First-principles data

Within r2SCAN on r2SCAN+rVV10 geometries, a substrate-free Hf0.5Zr0.5O2 film with a thickness of 6 cation layers, cut parallel to the (001) plane of the polar Pca21 crystal (c as the polar axis, Hf and Zr alternating plane by plane, 26 Å² slab cell carrying 1 added F⁻ on its positive face and the same number of added H⁺ on its negative face) (remark: not checked against measurements; sensitive to the arrangement of H) is found to have a vacuum level offset ΔE_vac (positive polar face minus negative polar face) of -0.02 eV.
a substrate-free ZrO2 film with a thickness of 8 cation layers, cut parallel to the (011) plane of the polar Pca21 crystal (polar along c, each face carrying 1 H2O per 38 Å² surface cell) was studied in PBEsol on r2SCAN+rVV10 geometries (remark: not checked against measurements; it may have no barrier to the lower form; sensitive to the arrangement of H; only metastable), where its vacuum level offset ΔE_vac (positive polar face minus negative polar face) equals -1.75 eV.
Within PBEsol on r2SCAN+rVV10 geometries, a substrate-free HfO2 film with a thickness of 5 cation layers, cut parallel to the (111) plane of the polar Pca21 crystal (polar along c, each face carrying 1 HF per 45 Å² surface cell) (remark: not checked against measurements; sensitive to the arrangement of H) is found to have a vacuum level offset ΔE_vac (positive polar face minus negative polar face) of -1.99 eV.